DFT results

amorphous Si4O5N2, one Xe atom, at one cell's lowest site, centred 2.58 Å from the nearest atom of the undisturbed glass, closest contact Xe to O 2.91 Å, at rest by r²SCAN+rVV10 (remark: a learned potential made the glass) -> Bader charge of Xe 0.06 e, largest displacement of an atom of the glass 0.34 Å, strain energy of the glass 0.26 eV
gas-phase EI fragmentation Ge(SiH$_{3}$) + e⁻ → [SiH$_{3}$]⁺ + Ge + 2e⁻ by ωB97M-V//ωB97X-D3(BJ) (remark: not checked against measurements; an atom's spin-orbit lowering may be too small) -> thermochemical threshold energy at 0 K 10.33 eV
an isolated pair of neutral Zn and Mo atoms, lowest electronic state found, head-on collision, by centre-of-mass energy by scalar-relativistic ωB97M-V (remark: not checked against measurements) -> distance of closest approach (at 1000 eV) 0.609 Å, distance of closest approach (at 3000 eV) 0.4327 Å
reaction N(CH3)2* + HI* → HN(CH3)2* + I* on Mo(110) by harmonic transition-state theory on RPBE//rev-vdW-DF2 (remark: probably too high; no saddle, as the path falls straight to the products) -> log10 of the forward rate constant in s⁻¹ (200 °C, per site at unit coverages) 5.3, log10 of the forward rate constant in s⁻¹ (300 °C, per site at unit coverages) 6.7, log10 of the forward rate constant in s⁻¹ (400 °C, per site at unit coverages) 7.8, log10 of the backward rate constant in s⁻¹ (300 °C, per site at unit coverages) -8.1
gas-phase dissociative electron attachment e⁻ + tfac → CH3C(O)CHCO⁻ + CF3, parent molecule: the neutral radical of the trifluoroacetylacetonato ligand by r²SCAN-D4//ωB97X-D3(BJ) (remark: not checked against measurements) -> thermochemical threshold energy at 0 K 0.22 eV
one scandium atom on an unsupported, defect-free monolayer of GaS, adsorption configuration, supercell of 64 atoms excluding the adatom by HSE06+rVV10 on r²SCAN+rVV10 geometries -> highest filled level relative to the vacuum (on the atom's side) -3.58 eV, lowest empty level relative to the vacuum (on the atom's side) -3.31 eV
amorphous oxide with a metal composition of In:Ga:Zn = 1:1:4, O atom (bonded to 1 In, 1 Ga and 1 Zn at 1.80 to 2.10 Å), quenched structure 3, no defects by r²SCAN (remark: such values missed their lab check; a learned potential made the glass) -> quadrupole coupling C_Q of ¹⁷O 5.19 MHz, field-gradient asymmetry η 0.42
non-crystalline In-Zn oxide of metal composition In:Zn = 5:1, O atom (neighbours In at 2.05 Å (which has 4 O), In at 2.07 Å (5 O), In at 2.11 Å (5 O); 2.75 Å from the defect) at an O vacancy (charge 0; the missing O was bonded to 3 In; nearest metals In at 1.9 Å, In at 2.5 Å, In at 2.5 Å, In at 3.1 Å and In at 3.3 Å) by r²SCAN (remark: not checked against measurements; a learned potential made the glass; it may ionize in a larger cell; with the core hole its sign may differ) -> initial-state O 1s binding-energy shift (relative to its element's mean in the defect-free film) -0.34 eV, initial-state O 1s binding-energy shift (relative to the same atom without the defect) -0.42 eV
gas-phase silyl-transfer TS leading from the reactants TaCl$_{5}$ and SiHCl$_{3}$ to the products Ta(SiCl$_{3}$)Cl$_{4}$ and HCl, on the singlet potential energy surface by ωB97X-D3(BJ) -> H-Cl distance (forming bond) 1.41 Å, H-Cl Mayer bond order (forming bond) 0.59
O vacancy next to 2 substitutional N on 2 neighboring O sites, near the interface of amorphous Al$_{2}$O$_{3}$ on amorphous InGaZnO$_{4}$, a-Al$_{2}$O$_{3}$ side of interface 1, d = 1.2 Å by HISS (remark: one site in one model; the defect moves or rebonds away from this site; includes a wider rearrangement of the stack; an unsure charge correction; the same calculation in HSE06 missed its lab check) -> transition level above valence band of amorphous InGaZnO4 (+4/+3) 1.49 eV
ordered In$_{0.125}$Al$_{0.875}$N [No. 8], zirconium on the indium site, ordered alloy by r²SCAN with HSE06 band edges + a polaron self-interaction correction (remark: such peaks were too low in GaN; this method missed its lab check on levels) -> emission peak if radiative (hole capture at charge 0) 3.50 eV
gas-phase reaction MoF6 + H2 → MoHF5 + HF by transition-state theory on PBE0-D3(BJ) (remark: not checked against measurements) -> log10 of the rate per molecule in s⁻¹ under 100 Pa of the co-reactant (200 °C) -12.9, log10 of the rate per molecule in s⁻¹ under 100 Pa of the co-reactant (300 °C) -9.8, log10 of the rate per molecule in s⁻¹ under 100 Pa of the co-reactant (400 °C) -7.7
InGaZnO$_{4}$ (amorphous), nearest metal to an H on metal at an O vacancy holding one H (charge +1) by r²SCAN ΔSCF (remark: not checked against measurements; a learned potential made the glass; some sites include a lasting rearrangement of the glass) -> scatter (1σ) of the core-level Ga 2p binding-energy shift (over 22 sites where that is Ga) 0.25 eV
isolated F⁰–Sb⁰ atom pair, μ < 0 if Sb is δ−, lowest-energy electronic solution found by scalar-relativistic r²SCAN -> dipole moment (1.8 Å apart) 1.45 D
dissociative (e,2e) reaction of gas-phase CH$_{3}$F leading to neutral CH$_{2}$F and the H⁺ ion by r²SCAN-D4//ωB97X-D3(BJ) -> thermochemical threshold energy at 0 K 17.67 eV
surface Al vacancy on C2/m CuAl(20$\bar{1}$) with Al/Cu termination, ideal cut, cell with β = 125° by PBEsol + transition-state theory with r²SCAN vibrations (remark: the same calculation in r2SCAN missed its lab check on pure metals' adatoms; a lower form of the defect may exist; another, rearranged cut of this plane is lower; this ideal face wouldn't be stable in equilibrium) -> log10 of the defect's own diffusion coefficient in cm²/s at 300 °C (along [0-10]) -9.7, log10 of the surface mass-transport diffusivity δD in cm³/s at 100 °C (along [0-10], stoichiometric crystal) -35.3, log10 of the surface mass-transport diffusivity δD in cm³/s at 300 °C (along [0-10], stoichiometric crystal) -26.3, log10 of the surface mass-transport diffusivity δD in cm³/s at 400 °C (along [0-10], stoichiometric crystal) -23.8
dissociation step *RhCl(PF3)2 → *RhCl(PF3) + *PF3 on H/Rh(111) with 5.1 H atoms per nm² already on the surface, 1.57 nm² of surface per periodic cell by harmonic transition-state theory on r²SCAN+rVV10//rev-vdW-DF2 (remark: the same calculation in rev-vdW-DF2 missed its lab check on clean surfaces' barriers; the slab's lower magnetic state isn't used; may be too fast, as any rise to the separated fragments isn't counted) -> log10 of the reaction probability per collision from the gas (300 °C, if the layer doesn't block it) 0.0
gas-phase reaction In(NEt2)3 → In(NHEt)(NEt2)2 + C2H4 by CCSD(T)//PBE0-D3(BJ) (remark: not checked against measurements) -> activation enthalpy at 298 K (one step) 252.3 kJ/mol
Gd-doped wurtzite GaN with Gd on 8.33% of cation sites, uniform switching path through layered-hexagonal, (0001) film, ε$_{biax}$ = +3%, one quasirandom Ga$_{44}$Gd$_{4}$N$_{48}$ cell by LDA (remark: not checked against measurements) -> switching barrier 373.4 meV per formula unit, energy of the reversed state relative to the start, with the dopants left in place 0.4 meV per formula unit
Hf$_{0.5}$Zr$_{0.5}$O$_{2}$:(La,F) in the polar Pca2₁ phase, 6.25% cation-site La and 3.12% anion-site F, zero pressure, single Hf$_{15}$Zr$_{15}$La$_{2}$O$_{62}$F$_{2}$ SQS realization, uniform (no nucleation or domain walls) switching via Pbcm with through-plane O displacement past the cations by r²SCAN+rVV10 (remark: not checked against measurements) -> switching barrier 147.7 meV per formula unit, energy of the reversed state relative to the start, with the dopants left in place 7.4 meV per formula unit, spontaneous polarization (half the charge switched along c) 66.6 μC/cm²
unsupported 12-cation-layer (101) slab cleaved from ferroelectric o-Hf$_{0.5}$Zr$_{0.5}$O$_{2}$ (Pca21), P ∥ c, alternating Hf/Zr planes, 3 H$_{2}$O(ads) per face and 1 H⁺ moved (P+ face → P− face) per 37 Å² by r²SCAN+rVV10 (remark: not checked against measurements) -> spacing between cation layers 1 and 2 (counted from the polarization's positive face) 1.642 Å, spacing between cation layers 2 and 3 (counted from the polarization's positive face) 1.905 Å, spacing between cation layers 3 and 4 (counted from the polarization's positive face) 1.781 Å, spacing between cation layers 4 and 5 (counted from the polarization's positive face) 1.823 Å, spacing between cation layers 5 and 6 (counted from the polarization's positive face) 1.814 Å, spacing between cation layers 6 and 7 (counted from the polarization's positive face) 1.817 Å
gas-phase dissociative ionization e⁻ + MoO2(OMe)2 → MoO2(OMe)⁺ + OCH3 + 2 e⁻ by r²SCAN-D4//ωB97X-D3(BJ) (remark: not checked against measurements) -> thermochemical threshold energy at 0 K 12.59 eV
AlHCl* → AlH* + Cl* on the Al-terminated Al$_{3}$Ta(110) surface by harmonic transition-state theory on optB88-vdW//rev-vdW-DF2 (remark: the same calculation in rev-vdW-DF2 missed its lab check on barriers; no saddle was found on the path) -> log10 of the forward rate constant in s⁻¹ (200 °C) 8.5, log10 of the forward rate constant in s⁻¹ (300 °C) 9.4, log10 of the forward rate constant in s⁻¹ (400 °C) 10.0
zinc-blende aluminium phosphide, silicon interstitial by DD-RSH-CAM (remark: the guest may have taken a host atom's site) -> distance from the Si atom to its nearest neighbour, P (charge +4) 2.26 Å